Computed values

compound  space group  functional  calculated E_gap [eV]
monoclinic Tl2PbHfSe4  C2/c, monoclinic  r2SCAN+rVV10  0.80
orthorhombic SrBeNCl  Cmce, orthorhombic  r2SCAN meta-GGA  2.29